Relaxed structures from a DFT study of a Si dangling bond (backed by three O) near the interface of SiO2 on Si(001)

They can include metastable forms and reference structures, such as a clean host or a free molecule. Learned potentials proposed many of the starting structures, and made any amorphous part.

A reaction's end (H8O87Si166), relaxed in r2SCAN:
261
Lattice="12.1738 0 0 0 12.1738 0 -0.3008 0.1299 29.8115" pbc="T T T"
O 0.969 8.33 -0.002
O 5.98 6.072 0.103
Si 9.363 11.255 0.105
O 3.822 1.393 0.213
Si 2.464 8.953 0.396
Si 2.273 0.927 0.543
O 10.426 10.098 0.473
Si 4.491 5.557 0.641
Si 11.729 7.681 0.63
Si 7.12 10.569 0.629
Si 5.299 1.93 0.703
Si 11.916 3.913 0.73
Si 7.467 6.619 0.674
Si 9.567 3.29 0.89
O 9.881 0.314 1.002
Si 2.332 10.984 1.679
Si 3.525 7.347 1.82
Si 6.123 0.084 1.925
Si 1.123 2.438 1.948
Si 7.211 8.592 1.933
Si 10.914 9.439 1.919
Si 8.421 4.968 2.036
Si 12.108 5.873 1.981
Si 4.827 3.742 2.075
Si 9.668 1.399 2.214
Si 4.182 11.563 3.147
Si 5.332 8.013 3.241
Si 0.523 10.42 3.162
Si 2.925 3.144 3.318
Si 1.772 6.645 3.257
Si 9.048 9.097 3.33
Si 7.814 0.692 3.434
Si 11.589 1.784 3.446
Si 6.651 4.287 3.413
Si 10.256 5.557 3.387
Si 1.132 8.552 4.543
Si 3.552 1.222 4.564
Si 5.999 6.183 4.644
Si 4.76 9.807 4.63
Si 10.884 3.68 4.694
Si 2.37 4.922 4.723
Si 8.45 10.964 4.671
Si -0.041 12.112 4.722
Si 7.212 2.484 4.79
Si 9.66 7.347 4.759
Si 1.786 0.611 6.019
Si 5.339 1.836 6.022
Si 0.527 4.309 6.048
Si 4.208 5.532 6.04
Si 11.53 7.974 6.02
Si 2.937 9.159 5.974
Si 6.603 10.371 6.013
Si 10.269 11.559 6.048
Si 9.072 3.074 6.08
Si 7.808 6.739 6.06
Si 9.677 1.231 7.4
Si 1.149 2.457 7.37
Si 4.782 3.679 7.383
Si 8.436 4.906 7.414
Si -0.067 6.138 7.393
Si 3.573 7.356 7.381
Si 7.212 8.562 7.412
Si 10.886 9.758 7.421
Si 2.364 10.967 7.383
Si 5.992 12.197 7.381
Si 7.83 0.639 8.737
Si 11.501 1.858 8.747
Si 2.963 3.08 8.743
Si 6.606 4.274 8.76
Si 10.276 5.524 8.751
Si 1.76 6.728 8.751
Si 5.395 7.94 8.77
Si 9.049 9.146 8.775
Si 0.537 10.394 8.761
Si 4.179 11.574 8.751
Si -0.068 0.054 10.121
Si 3.568 1.247 10.096
Si 7.239 2.46 10.117
Si 10.904 3.694 10.11
Si 2.378 4.9 10.116
Si 5.993 6.094 10.136
Si 9.643 7.305 10.139
Si 1.13 8.549 10.098
Si 4.791 9.766 10.121
Si 8.441 10.998 10.105
Si 2.955 9.138 11.449
Si 1.753 0.661 11.487
Si 5.399 1.845 11.45
Si 9.069 3.104 11.47
Si 0.574 4.277 11.478
Si 4.176 5.496 11.524
Si 7.822 6.678 11.514
Si 11.485 7.924 11.463
Si 6.616 10.395 11.467
Si 10.265 11.625 11.46
Si 9.687 1.297 12.825
Si -0.028 6.101 12.819
Si 7.194 8.548 12.796
Si 10.837 9.765 12.773
Si 2.341 10.961 12.777
Si 6.002 12.223 12.834
Si 1.194 2.483 12.898
Si 4.814 3.638 12.854
Si 8.453 4.864 12.926
Si 3.538 7.348 12.861
Si 8.997 9.195 14.129
Si 0.505 10.322 14.094
Si 4.148 11.554 14.143
Si 7.838 0.745 14.164
Si 11.503 1.901 14.218
Si 10.364 5.507 14.2
Si 5.38 7.979 14.176
Si 3.06 3.01 14.294
Si 6.586 4.224 14.286
Si 1.743 6.696 14.259
Si 9.727 7.399 15.449
Si 8.377 11.065 15.445
Si -0.092 12.15 15.422
Si 5.984 6.163 15.501
Si 3.603 1.104 15.642
Si 2.514 4.889 15.608
Si 1.058 8.546 15.568
Si 4.784 9.784 15.563
Si 10.935 3.705 15.652
Si 7.159 2.388 15.752
Si 7.951 6.586 16.666
Si 10.289 11.438 16.731
Si 1.78 0.108 16.813
Si 2.837 9.358 16.829
Si 6.452 10.928 16.792
Si 8.896 3.545 16.897
Si 0.7 4.316 16.942
Si 11.258 8.462 16.9
Si 5.554 1.053 17.014
Si 4.312 5.571 17.028
O 8.296 5.056 17.139
O 10.74 9.957 17.271
O 2.331 10.828 17.33
O 0.413 5.778 17.605
H 4.801 4.348 17.735
H 10.044 0.154 17.897
O 7.854 7.61 17.933
O 1.248 0.774 18.201
O 1.073 3.36 18.214
O 3.069 8.424 18.172
O 6.907 10.152 18.181
O 9.231 3.092 18.439
O 11.356 7.839 18.41
Si 4.146 7.303 18.661
Si 11.709 6.332 18.84
Si 7.036 8.671 18.828
O 10.37 5.457 18.974
O 5.54 8.076 18.972
Si 1.597 2.086 19.062
Si 4.647 1.354 19.226
O 3.207 2.155 19.254
Si 9.671 4.143 19.602
O 4.462 12.036 19.845
O 3.714 6.724 20.144
O 5.636 2.212 20.193
O 0.401 6.293 20.188
O 7.831 8.804 20.226
H 2.257 11.05 20.256
O 8.405 4.648 20.442
O 0.791 1.983 20.463
O 10.767 3.423 20.51
O 6.067 5.721 20.808
Si 3.451 11.392 21.008
O 10.583 0.876 21.131
O 7.998 1.482 21.072
H 2.429 7.832 21.102
O 8.707 11.149 21.109
Si 11.537 2.193 21.192
Si 4.707 6.364 21.402
Si 6.556 2.054 21.514
Si 7.277 4.936 21.537
Si 8.124 9.704 21.539
Si 9.103 0.443 21.636
Si 0.52 6.873 21.681
O 4.218 10.112 21.658
O 1.757 7.916 21.792
O 3.339 0.404 22.122
O 11.348 7.657 22.08
O 6.752 3.531 22.152
O 5.067 7.713 22.2
O 3.991 5.261 22.338
O 6.733 9.825 22.34
H 1.5 9.636 22.444
O 9.217 9.05 22.517
O 1.483 10.603 22.47
O 5.853 1.095 22.626
Si 5.232 9.279 22.578
O 11.764 2.636 22.734
O 0.731 5.607 22.659
O 7.789 5.864 22.764
Si 4.313 1.147 23.159
O 3.881 2.7 23.163
O 9.979 4.587 23.209
Si 10.402 8.25 23.236
O 9.011 0.518 23.254
H 1.545 10.87 23.393
Si 3.868 4.24 23.589
Si 10.984 3.5 23.859
Si 8.96 5.663 23.863
O 9.746 7.05 24.114
Si 1.052 5.276 24.201
O 11.295 9.157 24.248
O 4.961 9.438 24.181
O 2.452 4.508 24.312
O 11.263 0.236 24.49
O 4.196 0.44 24.627
Si 9.809 0.93 24.586
O 10.053 2.519 24.741
O 5.039 4.511 24.682
O -0.102 4.283 24.77
O 1.096 6.657 25.027
O 1.654 11.988 24.974
O 4.799 7.053 25.117
O 8.387 5.118 25.263
Si 5.421 8.511 25.433
O 7.048 8.5 25.59
Si 0.18 12.169 25.639
Si 3.071 12.28 25.738
O 9.013 0.445 25.883
Si 4.945 5.625 25.854
Si 11.163 9.382 25.857
O 9.568 9.434 26.098
O -0.266 10.757 26.334
Si 1.101 7.375 26.476
O 2.243 8.525 26.474
O 0.3 1.333 26.579
Si 8.051 9.264 26.617
O 2.898 1.399 26.704
Si 7.747 5.075 26.739
O 6.28 5.753 26.744
O 11.85 8.138 26.655
O 3.298 11.005 26.701
O 3.677 5.266 26.77
O 7.429 10.747 26.826
O 4.803 8.973 26.863
O 7.451 3.552 27.177
Si 3.308 9.479 27.235
Si 8.251 12.093 27.184
Si 1.559 1.936 27.456
O 1.756 3.555 27.613
O 1.382 6.212 27.588
O 7.251 1.035 27.769
Si 2.479 5.014 27.813
O 8.731 5.87 27.758
O 8.154 8.461 28.014
O 9.314 11.73 28.349
Si 7.28 2.522 28.403
Si 8.735 7.149 28.788
O 3.003 9.386 28.823
O 1.286 1.21 28.88
H -0.158 4.281 29.132
O 5.892 2.628 29.246
H 6.027 10.482 29.201
O 8.562 2.802 29.341
O 3.159 5.16 29.278
O 10.265 7.428 29.317

A reaction's end (H8O87Si166), relaxed in r2SCAN:
261
Lattice="12.1738 0 0 0 12.1738 0 -0.3008 0.1299 29.8115" pbc="T T T"
O 0.978 8.329 0.004
O 5.977 6.072 0.102
Si 9.366 11.252 0.105
O 3.812 1.391 0.209
Si 2.472 8.952 0.411
Si 2.261 0.93 0.543
O 10.423 10.091 0.476
Si 4.489 5.556 0.645
Si 11.738 7.68 0.634
Si 7.121 10.567 0.624
Si 5.293 1.922 0.692
Si 11.913 3.91 0.733
Si 7.466 6.62 0.668
Si 9.565 3.285 0.891
O 9.883 0.308 1.007
Si 2.326 10.985 1.681
Si 3.525 7.342 1.832
Si 6.117 0.08 1.919
Si 7.208 8.59 1.929
Si 10.913 9.434 1.921
Si 1.119 2.437 1.955
Si 8.418 4.967 2.032
Si 12.108 5.869 1.983
Si 4.828 3.735 2.069
Si 9.665 1.395 2.215
Si 4.178 11.56 3.144
Si 5.333 8.01 3.243
Si 0.518 10.418 3.163
Si 2.925 3.141 3.317
Si 1.769 6.639 3.262
Si 9.045 9.091 3.328
Si 7.808 0.687 3.43
Si 11.584 1.781 3.45
Si 6.649 4.283 3.409
Si 10.252 5.554 3.385
Si 1.126 8.548 4.542
Si 3.549 1.218 4.561
Si 5.996 6.176 4.642
Si 4.754 9.803 4.629
Si 10.878 3.677 4.693
Si 2.368 4.916 4.725
Si 8.443 10.958 4.666
Si -0.047 12.107 4.722
Si 7.208 2.479 4.786
Si 9.654 7.341 4.759
Si 1.782 0.605 6.016
Si 5.334 1.83 6.019
Si 0.523 4.302 6.047
Si 4.205 5.526 6.04
Si 11.524 7.967 6.018
Si 2.931 9.153 5.971
Si 6.597 10.365 6.011
Si 10.262 11.551 6.045
Si 9.067 3.069 6.078
Si 7.803 6.732 6.06
Si 9.668 1.222 7.395
Si 1.143 2.449 7.366
Si 4.778 3.671 7.38
Si 8.43 4.899 7.414
Si -0.072 6.131 7.391
Si 3.566 7.35 7.378
Si 7.203 8.554 7.41
Si 10.877 9.75 7.417
Si 2.357 10.961 7.38
Si 5.985 12.19 7.378
Si 7.821 0.631 8.732
Si 11.494 1.847 8.739
Si 2.957 3.071 8.737
Si 10.272 5.517 8.75
Si 1.753 6.72 8.75
Si 4.171 11.566 8.747
Si 6.601 4.264 8.757
Si 5.385 7.933 8.768
Si 9.041 9.138 8.771
Si 0.529 10.387 8.756
Si -0.079 0.043 10.116
Si 3.56 1.238 10.09
Si 7.23 2.449 10.114
Si 10.896 3.68 10.1
Si 2.371 4.889 10.112
Si 5.981 6.083 10.13
Si 9.636 7.3 10.137
Si 1.122 8.543 10.094
Si 4.78 9.759 10.119
Si 8.43 10.99 10.099
Si 5.389 1.835 11.447
Si 2.944 9.128 11.449
Si 1.744 0.648 11.478
Si 9.062 3.091 11.463
Si 0.564 4.26 11.467
Si 4.169 5.477 11.523
Si 7.809 6.67 11.502
Si 11.478 7.923 11.461
Si 6.607 10.387 11.462
Si 10.252 11.618 11.455
Si 9.675 1.287 12.825
Si -0.042 6.084 12.799
Si 7.184 8.537 12.785
Si 10.828 9.766 12.775
Si 2.329 10.955 12.775
Si 5.992 12.213 12.83
Si 1.183 2.465 12.889
Si 4.803 3.619 12.861
Si 8.434 4.852 12.907
Si 3.53 7.33 12.852
Si 8.982 9.188 14.121
Si 0.494 10.333 14.102
Si 4.143 11.533 14.139
Si 7.822 0.74 14.165
Si 11.494 1.893 14.214
Si 10.337 5.509 14.169
Si 1.731 6.662 14.235
Si 5.373 7.962 14.166
Si 3.042 2.979 14.295
Si 6.582 4.207 14.285
Si 9.707 7.389 15.436
Si 8.362 11.058 15.435
Si 5.979 6.147 15.49
Si 1.037 8.515 15.521
Si -0.101 12.163 15.456
Si 10.9 3.714 15.612
Si 2.493 4.859 15.6
Si 4.771 9.761 15.555
Si 3.595 1.068 15.652
Si 7.145 2.371 15.768
Si 7.944 6.564 16.666
Si 10.268 11.423 16.729
Si 2.815 9.277 16.792
Si 6.447 10.895 16.793
Si 1.789 12.23 16.843
Si 8.895 3.531 16.899
Si 0.648 4.299 16.901
Si 11.255 8.445 16.87
Si 5.531 1.038 17.045
Si 4.316 5.504 16.999
O 8.294 5.038 17.135
O 10.74 9.941 17.245
O 2.256 10.731 17.314
H 4.829 4.26 17.649
O 0.424 5.727 17.647
H 10.015 0.116 17.912
O 7.879 7.553 17.962
O 0.927 3.219 18.097
O 3.031 8.28 18.087
O 6.956 10.093 18.148
O 1.397 0.661 18.32
O 9.26 3.109 18.442
O 11.38 7.837 18.379
Si 4.137 7.211 18.635
H 4.296 10.638 18.591
H 4.597 9.981 18.73
Si 7.037 8.62 18.825
Si 11.733 6.346 18.862
O 5.531 8.025 18.912
Si 1.58 2.096 19.045
O 10.375 5.495 19.017
Si 4.581 1.492 19.239
O 3.178 2.355 19.212
Si 9.672 4.17 19.611
H 1.621 11.245 19.849
O 4.231 12.241 19.95
O 3.729 6.623 20.097
O 5.625 2.28 20.197
O 0.447 6.378 20.19
O 7.8 8.795 20.237
O 0.78 1.988 20.448
O 8.39 4.64 20.447
O 10.77 3.447 20.516
O 2.034 10.847 20.623
O 6.069 5.737 20.838
O 10.568 0.895 21.12
O 7.961 1.464 21.078
O 8.713 11.146 21.122
Si 3.438 11.467 21.144
Si 11.529 2.211 21.188
Si 4.682 6.378 21.392
H 1.778 8.883 21.379
Si 6.534 2.072 21.525
Si 8.12 9.698 21.545
Si 9.091 0.449 21.642
Si 7.273 4.946 21.554
Si 0.579 6.99 21.677
O 4.25 10.211 21.734
O 1.791 8.036 21.847
O 11.328 7.67 22.037
O 6.758 3.536 22.18
O 5.037 7.754 22.155
O 3.242 0.374 22.328
O 4.005 5.283 22.368
O 6.737 9.832 22.356
O 9.209 9.043 22.522
O 5.801 1.092 22.601
O 0.844 5.725 22.645
Si 5.237 9.29 22.603
O 11.781 2.65 22.724
O 7.797 5.875 22.775
Si 4.304 1.17 23.248
O 3.884 2.721 23.191
O 9.972 4.579 23.196
Si 10.411 8.248 23.221
O 9.031 0.548 23.259
Si 3.879 4.266 23.614
Si 11.006 3.522 23.849
Si 8.973 5.666 23.865
O 9.774 7.044 24.11
Si 1.089 5.339 24.186
O 11.306 9.163 24.224
O 4.976 9.434 24.204
O 2.465 4.533 24.337
O 11.311 0.252 24.454
Si 9.857 0.944 24.584
O 4.268 0.497 24.729
O -0.087 4.351 24.719
O 5.053 4.514 24.709
O 10.105 2.532 24.752
O 1.131 6.696 25.044
O 1.715 12.006 24.989
O 4.809 7.054 25.136
O 8.402 5.125 25.269
Si 5.437 8.509 25.455
O 7.065 8.495 25.599
Si 0.229 12.176 25.609
Si 3.101 0.123 25.792
Si 11.184 9.396 25.834
O 9.072 0.446 25.884
Si 4.955 5.63 25.879
O 9.589 9.439 26.082
O -0.246 10.772 26.302
Si 1.119 7.402 26.492
O 2.262 8.549 26.511
O 0.314 1.341 26.564
Si 8.076 9.269 26.61
Si 7.76 5.082 26.744
O 11.864 8.161 26.651
O 2.911 1.412 26.763
O 3.688 5.272 26.796
O 6.295 5.763 26.761
O 7.456 10.755 26.808
O 3.335 11.022 26.754
O 4.827 8.974 26.887
O 7.46 3.559 27.18
Si 8.282 12.098 27.172
Si 3.336 9.491 27.266
Si 1.55 1.949 27.467
O 1.742 3.571 27.617
O 1.388 6.231 27.601
O 7.273 1.04 27.743
Si 2.474 5.024 27.822
O 8.747 5.874 27.762
O 8.18 8.474 28.013
Si 7.285 2.518 28.395
O 9.326 11.731 28.352
Si 8.745 7.156 28.788
O 1.255 1.232 28.893
O 3.034 9.384 28.856
H -0.159 4.277 29.136
O 5.891 2.609 29.233
H 6.032 10.479 29.193
O 8.56 2.795 29.344
O 3.147 5.16 29.293
O 10.274 7.426 29.323

A reaction's end (H8O87Si166), relaxed in r2SCAN:
261
Lattice="12.1738 0 0 0 12.1738 0 -0.3008 0.1299 29.8115" pbc="T T T"
O 5.978 6.062 0.1
Si 9.367 11.246 0.11
O 3.818 1.381 0.212
Si 2.469 8.948 0.403
Si 2.267 0.915 0.536
O 10.426 10.086 0.477
Si 4.489 5.543 0.638
Si 11.735 7.676 0.629
Si 7.121 10.562 0.627
Si 5.295 1.911 0.706
Si 11.914 3.906 0.728
Si 7.465 6.611 0.67
Si 9.567 3.279 0.892
O 9.885 0.301 1.011
Si 2.328 10.977 1.683
Si 3.525 7.335 1.82
Si 6.12 0.072 1.929
Si 1.121 2.43 1.942
Si 7.21 8.584 1.93
Si 10.915 9.429 1.923
Si 8.419 4.961 2.033
Si 12.108 5.866 1.979
Si 4.828 3.73 2.072
Si 9.668 1.391 2.219
Si 4.178 11.556 3.15
Si 5.33 8.007 3.239
Si 0.52 10.415 3.165
Si 2.923 3.137 3.313
Si 1.77 6.639 3.257
Si 9.045 9.091 3.329
Si 7.811 0.687 3.435
Si 11.589 1.781 3.447
Si 6.649 4.282 3.411
Si 10.253 5.553 3.383
Si 1.129 8.547 4.543
Si 3.55 1.219 4.563
Si 5.997 6.178 4.642
Si 4.756 9.8 4.63
Si 10.882 3.678 4.692
Si 2.368 4.916 4.72
Si 8.447 10.959 4.67
Si -0.043 12.109 4.723
Si 7.21 2.48 4.79
Si 9.656 7.342 4.758
Si 1.784 0.609 6.019
Si 5.335 1.835 6.022
Si 0.524 4.307 6.046
Si 4.205 5.529 6.038
Si 11.525 7.971 6.019
Si 2.933 9.155 5.974
Si 6.599 10.369 6.012
Si 10.265 11.557 6.047
Si 9.069 3.073 6.079
Si 7.804 6.737 6.059
Si 9.672 1.23 7.399
Si 1.146 2.456 7.369
Si 4.779 3.678 7.383
Si 8.432 4.904 7.413
Si -0.07 6.136 7.392
Si 3.57 7.354 7.38
Si 7.208 8.561 7.411
Si 10.882 9.757 7.419
Si 2.361 10.966 7.382
Si 5.988 12.196 7.38
Si 7.824 0.642 8.735
Si 11.497 1.86 8.745
Si 2.958 3.082 8.742
Si 10.272 5.525 8.75
Si 1.755 6.728 8.749
Si 4.174 11.575 8.749
Si 6.602 4.275 8.759
Si 5.391 7.941 8.769
Si 9.045 9.148 8.774
Si 0.533 10.396 8.759
Si -0.073 0.056 10.119
Si 3.563 1.249 10.094
Si 7.234 2.462 10.117
Si 10.898 3.696 10.108
Si 2.373 4.903 10.115
Si 5.988 6.097 10.135
Si 9.638 7.309 10.137
Si 1.125 8.551 10.095
Si 4.787 9.769 10.119
Si 8.436 11.002 10.103
Si 5.392 1.85 11.45
Si 2.949 9.141 11.446
Si 1.747 0.666 11.485
Si 9.063 3.108 11.47
Si 0.566 4.283 11.476
Si 4.17 5.5 11.523
Si 7.816 6.684 11.511
Si 11.479 7.931 11.461
Si 6.611 10.401 11.466
Si 10.26 11.632 11.459
Si 5.996 0.055 12.833
Si 9.683 1.304 12.826
Si -0.035 6.108 12.816
Si 7.188 8.554 12.793
Si 10.831 9.772 12.771
Si 2.334 10.966 12.772
Si 1.187 2.49 12.895
Si 4.807 3.643 12.854
Si 8.448 4.871 12.923
Si 3.533 7.352 12.859
Si 8.99 9.204 14.125
Si 0.499 10.331 14.092
Si 4.141 11.557 14.138
Si 7.832 0.754 14.166
Si 11.498 1.915 14.219
Si 10.355 5.521 14.197
Si 5.374 7.984 14.172
Si 3.049 3.02 14.291
Si 6.58 4.234 14.282
Si 1.736 6.702 14.256
Si 9.716 7.412 15.45
Si 8.367 11.071 15.444
Si -0.098 12.162 15.42
Si 5.975 6.168 15.497
Si 3.591 1.11 15.632
Si 2.509 4.9 15.61
Si 1.05 8.553 15.562
Si 4.773 9.787 15.56
Si 10.931 3.725 15.651
Si 7.16 2.404 15.751
Si 7.936 6.602 16.666
Si 10.282 11.448 16.723
Si 1.776 0.109 16.812
Si 2.828 9.356 16.829
Si 6.44 10.932 16.789
Si 8.896 3.568 16.9
Si 0.693 4.337 16.945
Si 11.252 8.472 16.896
Si 5.547 1.062 16.993
Si 4.304 5.588 17.027
O 8.3 5.079 17.149
O 10.741 9.971 17.268
O 2.324 10.829 17.33
O 0.422 5.791 17.627
H 4.793 4.356 17.719
H 10.038 0.165 17.89
O 7.823 7.629 17.929
O 1.258 0.767 18.213
O 1.054 3.357 18.206
O 3.052 8.426 18.168
O 6.881 10.167 18.188
O 9.242 3.122 18.44
O 11.352 7.858 18.406
Si 4.119 7.304 18.679
Si 7.006 8.682 18.834
Si 11.736 6.367 18.868
O 10.398 5.483 19.016
O 5.511 8.094 18.988
Si 1.593 2.095 19.053
Si 4.638 1.368 19.194
O 3.204 2.176 19.25
Si 9.673 4.172 19.609
O 4.412 12.037 19.801
O 3.707 6.657 20.119
O 5.644 2.179 20.176
O 0.449 6.382 20.196
O 7.82 8.822 20.222
O 8.401 4.662 20.446
O 0.787 1.977 20.458
O 10.751 3.42 20.517
H 2.2 11.036 20.479
O 6.062 5.728 20.812
Si 3.502 11.413 21.016
O 10.609 0.86 21.14
O 8.012 1.478 21.065
O 8.726 11.144 21.141
Si 11.539 2.209 21.19
H -0.146 11.133 21.235
Si 4.681 6.364 21.388
Si 6.561 2.044 21.501
Si 7.263 4.939 21.536
Si 8.109 9.7 21.549
Si 9.11 0.446 21.646
Si 0.516 6.963 21.7
O 4.204 10.133 21.7
O 1.612 8.125 21.9
H 1.245 9.027 21.888
O 0.039 10.479 21.917
O 6.744 3.52 22.133
O 11.211 7.509 22.071
O 3.335 0.384 22.158
O 5.056 7.713 22.186
O 4.008 5.252 22.348
O 6.709 9.841 22.33
O 9.17 9.03 22.547
O 5.861 1.071 22.605
O 0.869 5.682 22.626
Si 5.222 9.265 22.59
O 11.777 2.645 22.728
H -0.163 10.921 22.75
O 7.771 5.844 22.781
Si 4.335 1.137 23.178
O 3.913 2.689 23.167
O 9.965 4.571 23.22
Si 10.354 8.201 23.236
O 9.037 0.555 23.262
Si 3.893 4.232 23.594
Si 11.01 3.517 23.859
Si 8.939 5.64 23.881
Si 1.11 5.309 24.171
O 9.691 7.038 24.163
O 11.285 9.107 24.225
O 4.967 9.422 24.193
O 2.476 4.486 24.319
O 11.304 0.2 24.442
O 4.236 0.432 24.642
Si 9.861 0.93 24.591
O -0.075 4.339 24.721
O 5.062 4.499 24.692
O 10.136 2.51 24.771
O 1.69 11.966 24.946
O 1.158 6.667 25.029
O 4.798 7.04 25.131
O 8.371 5.07 25.273
Si 5.427 8.496 25.445
O 7.055 8.485 25.594
Si 0.222 12.134 25.609
Si 3.088 12.26 25.732
Si 11.174 9.346 25.836
O 9.081 0.428 25.889
Si 4.95 5.612 25.864
O 9.584 9.412 26.094
O -0.247 10.725 26.291
Si 1.123 7.362 26.482
O 2.255 8.519 26.512
O 0.312 1.296 26.558
O 11.861 8.111 26.643
Si 8.065 9.252 26.611
O 2.907 1.383 26.697
O 3.316 10.997 26.709
Si 7.742 5.065 26.752
O 3.683 5.239 26.776
O 6.282 5.753 26.76
O 7.457 10.743 26.805
O 4.818 8.962 26.878
O 7.44 3.547 27.197
Si 8.283 12.083 27.176
Si 3.326 9.475 27.253
Si 1.563 1.912 27.444
O 1.754 3.531 27.608
O 1.387 6.191 27.591
O 7.275 1.026 27.744
Si 2.479 4.99 27.812
O 8.737 5.865 27.757
O 8.162 8.46 28.015
Si 7.284 2.5 28.406
O 9.328 11.72 28.356
Si 8.739 7.145 28.787
O 3.024 9.393 28.843
O 1.285 1.19 28.87
H -0.162 4.275 29.129
O 5.895 2.59 29.247
H 6.031 10.48 29.196
O 8.565 2.779 29.346
O 3.157 5.137 29.279
O 10.268 7.422 29.318
O 0.673 8.455 29.808
